First-principles data

DFT-HSE06 gives Si on Al's site in Al2O3 in Pbcn a transition level ε(−1/+1) measured from the VBM of 6.52 eV and a transition level ε(−1/+1) measured down from the CBM of 0.97 eV.
r2SCAN with HSE06 band edges predicts that Cr on Zn's site in zinc-blende ZnSe in F-43m (in the growth that favours it most) has an E_form (EF at midgap) of 0.85 eV.
DFT-r2SCAN predicts that the point defect V_Ti^{×} in full-Heusler Co2TiSn (Ti-rich) (remark: ends as Co on Ti's site beside a vacancy of Co) has an energy of formation of 3.23 eV.
DFT-HSE06 predicts that the point defect Mg_La in lanthanum yttrium telluride (LaYTe3) in Cmcm, no. 63 has a transition level ε(−1/0) measured from the VBM of 0.02 eV and a transition level ε(−1/0) measured down from the CBM of 0.55 eV.
r2SCAN with HSE06 band edges gives the point defect O_i in Na3Cd2AsO6 in C2/m, no. 12 (in the growth that favours it most) an E_form (EF at midgap) of 2.70 eV.
r2SCAN with HSE06 band edges gives the point defect V_O in Bi4O4Se3 in Amm2, no. 38 (site 2a at 0 0 0.58) (remark: further charges may be stable; By its imaginary polar vibration the perfect crystal would distort at 0 K, and these numbers are for the undistorted form) a transition level ε(0/+2) measured from the VBM of 0.49 eV, a transition level ε(0/+2) measured down from the CBM of 0.74 eV, a transition level ε(−2/0) measured from the VBM of 0.78 eV and a transition level ε(−2/0) measured down from the CBM of 0.45 eV.
DFT-r2SCAN predicts that the (001) surface of Sr2LaTa3O11 in Immm (ending in Sr over 2 O, from the bulk band edges) has an ionization potential of 6.73 eV.
DFT-r2SCAN predicts that a (10-11)-oriented intermetallic V4Al23 surface in P63/mmc, no. 194 (terminated by 2 Al (out of 5 Al) over VAl2 and, on the other side, terminated by 3 Al (out of 5 Al) over 3 Al, 2 Al, 2 V, VAl6, 2 V, 2 Al, 3 Al, 5 Al and VAl2) has an average surface energy of 1.51 J/m2 and an average tensile surface stress (τ11 + τ22)/2 of 1.6 N/m.
r2SCAN+U gives a (1 0 0)-oriented K2NiZr2F12·6H2O surface in P21/c, no. 14 (terminated by F over H) a mean of the two principal surface stresses (tension positive) of 0.1 N/m.
r2SCAN with HSE06 band edges predicts that F on O's site in LaZnPO in P4/nmm (remark: further charges may be stable) has a transition level ε(0/+1) measured from the VBM of 1.43 eV and a transition level ε(0/+1) measured down from the CBM of 0.01 eV.
r2SCAN+rVV10 gives V2CSe2 in P-3m1 a volume per atom of 14.9 Å³/atom.
DFT-r2SCAN predicts that an isolated V solute atom in palladium telluride (Pd8Te) in I4/mmm, no. 139 (remark: it replaces Te) has a solution energy referenced to the solute chemical potential at saturation of 0.13 eV, a solute-induced volume change of -7.6 Å³ per solute atom and a magnetic moment m of the solute of 1.6 μB.
DFT-HSE06 gives the point defect Co_Li in ferroelectric lithium niobate in R3c, no. 161 (remark: further charges may be stable) a free-to-bound emission linewidth at 300 K (electron capture in charge state +3) of 0.60 eV.
DFT-r2SCAN gives a (1 0 1)-oriented sodium bifluoride surface in Pnnm, no. 58 (terminated by F over NaH, from the bulk band edges) an ionization potential of 8.89 eV.
r2SCAN with HSE06 band edges predicts that the point defect N_O in Na2Ba2UO2S4 in P-1, no. 2 (remark: further charges may be stable) has a ZPL position for electron capture by a center of charge 0 of 1.69 eV, a relaxation energy for electron capture in charge state 0 of 0.52 eV, an average vibrational quantum for electron capture by a centre of charge 0 of 29 meV, a lower-bound Huang-Rhys factor for capture of an electron by the defect with charge 0 of 18.1, a classical barrier for electron capture by multiphonon emission at a center of charge 0 of 0.66 eV and a PL peak position for radiative electron capture by the 0 charge state of 1.17 eV.
DFT-r2SCAN predicts that a (11-23)-oriented surface of titanium nitride (Ti3N) in R-3c, no. 167 (terminated by half a layer of N over 2 Ti) has a work function φ of 4.04 eV.
r2SCAN+rVV10 gives a (1 0 0)-oriented surface of barium antimonide (BaSb3) in C2/m, no. 12 (terminated by Sb over 2 Sb) a mean of the two principal surface stresses (tension positive) of 0.9 N/m.
DFT-r2SCAN gives a dilute O solute on N's site in Zr4BN3 in Pm-3m (remark: with a chemical potential of -3.56 eV for the replaced atom) an impurity solution energy relative to its pure element of -5.30 eV.
DFT-HSE06 predicts that the point defect Ru_i in 2H-aluminum nitride has a transition level ε(+2/+3) measured from the VBM of 0.41 eV, a transition level ε(+2/+3) measured down from the CBM of 5.19 eV, a transition level ε(+1/+2) measured from the VBM of 3.44 eV, a transition level ε(+1/+2) measured down from the CBM of 2.16 eV, a transition level ε(−2/−1) measured from the VBM of 4.89 eV and a transition level ε(−2/−1) measured down from the CBM of 0.71 eV.
DFT-r2SCAN gives Al and Cu on each other's sites in YCu4Al8 in I4/mmm (charge: 0) a formation energy of a close antisite pair of 0.49 eV.
DFT-r2SCAN gives a (1 0 0)-oriented intermetallic La3Ni surface in Pnma, no. 62 (terminated by 2 La over Ni) a mean of the two principal surface stresses (tension positive) of 0.8 N/m.
r2SCAN with HSE06 band edges predicts that the point defect Pm_Y in y-yttrium disilicate (in the growth that favours it most) has an E_form (EF at midgap) of 0.05 eV.
DFT-HSE06 gives Ge on La's site next to Si on La's site in hexagonal La2O3 in P-3m1 (remark: some electrons of Ge_La–Si_La(-4) may be the host's own; Ge_La–Si_La(-4) may not be converged; the host may rearrange around Ge_La–Si_La(-4)) an association energy for (Ge_La–Si_La)′′′′ formed from Ge_La′′′ + Si_La′ (energy cost of separating the pair) of -0.50 eV.
r2SCAN with HSE06 band edges predicts that Sn vacancy in HfSnO4 in Cmmm has a ZPL position for electron capture by a center of charge -3 of 2.27 eV, a relaxation energy for electron capture in charge state -3 of 1.47 eV, an average vibrational quantum for electron capture by a centre of charge -3 of 50 meV, a lower-bound Huang-Rhys factor for capture of an electron by the defect with charge -3 of 29.6, a classical barrier for electron capture by multiphonon emission at a center of charge -3 of 0.11 eV and a PL peak position for radiative electron capture by the -3 charge state of 0.79 eV.